reaction Pt(CH3)2(Cp)* → Pt(CH3)(Cp)* + CH3* on Si-terminated PtSi(011) (axes b < a < c) by optB88-vdW//rev-vdW-DF2 (remark: the same calculation in rev-vdW-DF2 missed its lab check) => energy barrier for the surface reaction from the adsorbed initial state 0.51 eV
the reaction RuOF4* → RuF4* + O* on Ru(0001) precovered with 4.9 C2H5 per nm², 1.02 nm² cell by optB88-vdW//rev-vdW-DF2 (remark: the same calculation in rev-vdW-DF2 missed its lab check on clean surfaces' barriers; the layer has a lower arrangement that the search missed; the saddle has no imaginary mode on a rigid slab; the search may have missed a lower arrangement of the layer) => energy barrier for the surface reaction from the adsorbed initial state 0.21 eV, change in transition-state energy from the clean surface, with both energies relative to the gas -0.09 eV
decomposition of *Rh(CH2CHCH2)(CO)2 to *Rh(CH2CHCH2)(CO) and *CO on NH-modified Rh(211) (NH coverage 7.5 nm⁻²), slab cell with a surface area of 1.07 nm² by rev-vdW-DF2 (remark: this method missed its lab check on clean surfaces' barriers; the layer rearranges into a higher form than its reference, and a lower one may exist; an earlier saddle may be higher) => energy barrier for the surface reaction from the adsorbed initial state 0.12 eV, ETS relative to the gas-phase reactant -2.08 eV, change in transition-state energy from the clean surface, with both energies relative to the gas 2.11 eV
reaction CoCp2* → Co(cyclo[CCHCHCHCH])(Cp)* + H* on Co/Si-terminated CoSi(100) precovered with 1.9 (Cp) per nm², slab cell with a surface area of 1.56 nm² by rev-vdW-DF2 (remark: this method missed its lab check on clean surfaces' barriers) => energy barrier for the surface reaction from the adsorbed initial state 0.21 eV, change in transition-state energy from the clean surface, with both energies relative to the gas 0.02 eV
bond cleavage in adsorbed CH3NH2 yielding CH2NH2* + H* on the Mo/Si termination of tetragonal MoSi2(110) by r2SCAN+rVV10//rev-vdW-DF2 (remark: the same calculation in rev-vdW-DF2 missed its lab check) => energy barrier for the surface reaction from the adsorbed initial state 1.53 eV, ETS relative to the gas-phase reactant 0.11 eV
AlCl3* dissociation to AlCl2* + Cl* on the (110) face of Al-terminated Al3Ti carrying 8.6 CH3 per nm², slab cell with a surface area of 1.4 nm² by RPBE//rev-vdW-DF2 (remark: the surface itself rearranges; the layer rearranges into a lower form than its reference; an adsorbed state may be short-lived; the layer has a lower arrangement that the search missed; the barrier may be far too high, as the path may not begin at the reactant's lowest pose; counts from the reactant's rearranged layer; the top may be too high, as its layer is in a higher form than the reactant's; the layer is metastable; only an estimate, as no saddle converged; the reactant is unbound in this method, so this means little) => energy barrier for the surface reaction from the adsorbed initial state 3.38 eV
CCF2(ads) → CCF(ads) + F(ads) on the Ir(100) surface by rev-vdW-DF2 (remark: this method missed its lab check) => energy barrier for the surface reaction from the adsorbed initial state 0.69 eV
HCOOH* dissociation to CHOH* + O* on O/Mo(110) with an initial coverage of 6.2 O atoms/nm², slab cell with a surface area of 1.12 nm² by optB88-vdW//rev-vdW-DF2 (remark: the same calculation in rev-vdW-DF2 missed its lab check on clean surfaces' barriers; the barrier may be too high, as the path starts above the reactants' lowest state) => energy barrier for the surface reaction from the adsorbed initial state 0.43 eV
the reaction Al(CH3)2ClF* → Al(CH3)2Cl* + F* on Al-terminated D023-ZrAl3(110) by rev-vdW-DF2 (remark: this method missed its lab check) => energy barrier for the surface reaction from the adsorbed initial state 0.94 eV
scission of surface-bound CCHCHC into surface-bound CHCHC and a carbon adatom on Pt(111) by r2SCAN+rVV10//rev-vdW-DF2 (remark: the same calculation in rev-vdW-DF2 missed its lab check) => energy barrier for the surface reaction from the adsorbed initial state 1.87 eV
WO2Cl2* dissociation to WO2Cl* + Cl* on the (112) face of Si-terminated tetragonal WSi2 carrying 4.8 CH3 per nm², slab cell with a surface area of 1.24 nm² by RPBE//rev-vdW-DF2 (remark: the surface itself rearranges; the layer rearranges into a higher form than its reference, and a lower one may exist; the barrier may be far too high, as the path may not begin at the reactant's lowest pose; the saddle has no imaginary mode on a rigid slab; the reactant is unbound in this method, so this means little) => energy barrier for the surface reaction from the adsorbed initial state 0.82 eV
CH3C(CH2)CH2* → CH3C(CH)CH2* + H* step on a θ-CuAl2(101) slab with mixed Al/Cu termination by rev-vdW-DF2 (remark: this method missed its lab check; the surface itself rearranges) => energy barrier for the surface reaction from the adsorbed initial state 1.19 eV
reaction NiCp(NO)* → Ni(cyclo[CCHCHCHCH])(NO)* + H* on Al/Ni-terminated NiAl(110) precovered with 6.4 CH3 per nm², slab cell with a surface area of 0.94 nm² by rev-vdW-DF2 (remark: this method missed its lab check on clean surfaces' barriers; the layer rearranges into a higher form than its reference, and a lower one may exist) => energy barrier for the surface reaction from the adsorbed initial state 2.23 eV, ETS relative to the gas-phase reactant 0.59 eV, change in transition-state energy from the clean surface, with both energies relative to the gas 1.16 eV
adsorbed cyclo[C(CH3)(SiCl)CHCHCHCH] → adsorbed methylcyclopentadienyl + adsorbed SiCl on ZrSi2(021), Si-terminated, axes c < a < b by r2SCAN+rVV10//rev-vdW-DF2 (remark: the same calculation in rev-vdW-DF2 missed its lab check) => energy barrier for the surface reaction from the adsorbed initial state 0.25 eV
reaction Si3H8* → SiH3SiHSiH3* + H* on Si-terminated MnP-type RhSi(011) (axes b < a < c) precovered with 4.4 PF3 per nm², slab cell with a surface area of 1.58 nm² by RPBE//rev-vdW-DF2 (remark: it may split as it lands; the reactant is unbound in this method, so this means little) => energy barrier for the surface reaction from the adsorbed initial state 1.70 eV
decomposition of adsorbed Al(CH3CH(CH2)CH3)Cl2 to surface-bound Al(CH3CH(CH2)CH3)Cl and one Cl adatom on the Al-terminated (10-11) surface of Ni2Al3 by optB88-vdW//rev-vdW-DF2 (remark: the same calculation in rev-vdW-DF2 missed its lab check) => energy barrier for the surface reaction from the adsorbed initial state 0.40 eV, ETS relative to the gas-phase reactant -2.23 eV
dissociation of adsorbed Al(Me-amd)(C2H5)2 into adsorbed Al(C2H5)2 and adsorbed Me-amd on the Al/Ru-terminated (110) surface of RuAl, Me-amd: N,N'-dimethylacetamidinate by r2SCAN+rVV10//rev-vdW-DF2 (remark: the same calculation in rev-vdW-DF2 missed its lab check; the slab's lower magnetic state isn't used) => energy barrier for the surface reaction from the adsorbed initial state 0.37 eV, ETS relative to the gas-phase reactant -2.43 eV
the reaction SiCl2I2* → SiCl2I* + I* on Co/Si-terminated CoSi2(110) by optB88-vdW//rev-vdW-DF2 (remark: the same calculation in rev-vdW-DF2 missed its lab check) => energy barrier for the surface reaction from the adsorbed initial state 0.27 eV, ETS relative to the gas-phase reactant -0.80 eV
elementary step SiH2Cl2* → SiHCl2* + H* on the Si-terminated (110) surface of Mo3Si at a preadsorbed Si coverage of 8.9 nm⁻², slab cell with a surface area of 1.35 nm² by rev-vdW-DF2 (remark: this method missed its lab check on clean surfaces' barriers) => energy barrier for the surface reaction from the adsorbed initial state 0.28 eV, ETS − E(separately adsorbed products) 1.12 eV, ETS relative to the gas-phase reactant -0.16 eV
Si3H8(ads) → SiH3SiHSiH3(ads) + H(ads) over Cp-precovered (1.9 per nm²) Ni/Si-terminated NiSi(111), slab cell with a surface area of 1.54 nm² by optB88-vdW//rev-vdW-DF2 (remark: the same calculation in rev-vdW-DF2 missed its lab check on clean surfaces' barriers; the saddle has no imaginary mode on a rigid slab; getting through the layer probably has a higher barrier) => energy barrier for the surface reaction from the adsorbed initial state 0.25 eV, ETS − E(separately adsorbed products) 1.66 eV, ETS relative to the gas-phase reactant -0.54 eV
SiHCl3* dissociation to SiCl3* + H* on the Ru/Si termination of CsCl-type RuSi(110), Cl-precovered at 7.2 nm⁻², slab cell with a surface area of 0.97 nm² by rev-vdW-DF2 (remark: this method missed its lab check on clean surfaces' barriers; the layer rearranges into a higher form than its reference, and a lower one may exist; a lower path may have been missed; DFT didn't follow the whole path) => energy barrier for the surface reaction from the adsorbed initial state 0.98 eV, ETS relative to the gas-phase reactant 0.60 eV
MoOI* → MoI* + O* on the Si-terminated Mo5Si3(110) surface by rev-vdW-DF2 (remark: this method missed its lab check) => energy barrier for the surface reaction from the adsorbed initial state 0.49 eV